Simulation summary

compound; symmetry; system; theory; remark; result
Pt2MnGa; Fm-3m; -; DFT (PBE); doubtful: the cell is unstable against strain in DFT; "elastic constant C11 137.2 GPa; elastic constant C12 192.5 GPa; elastic constant C44 67.24 GPa"
NbTaP2; R-3m; -; DFT-LDA; -; calculated band gap 0.0 eV
CoTi; P-6m2; -; rSCAN; -; "density of states within about 0.2 eV of the Fermi level 1.283 states/eV per atom; mean Fermi velocity 2.338 10⁵ m/s"
AgCuSe (copper silver selenide); P4/nmm; +1.5% uniaxial deformation along [110]; DFT (PBEsol); -; mean transverse strain -0.644 %
NbNaN2; R-3m; -; PET-OMat-S (machine-learned potential); -; formation energy -0.8 eV/atom
VWC2; Pmm2; -; SCAN; -; "density of states within about 0.2 eV of the Fermi level 0.726 states/eV per atom; mean Fermi velocity 3.044 10⁵ m/s"
InScSi2O7; C2; +2% biaxial strain parallel to (010), zero out-of-plane strain; DFT (PBEsol); -; electron effective mass 0.51 m_e
SnTiSr2O6; I4/m; -; DFT (PBE); -; calculated band gap 3.1 eV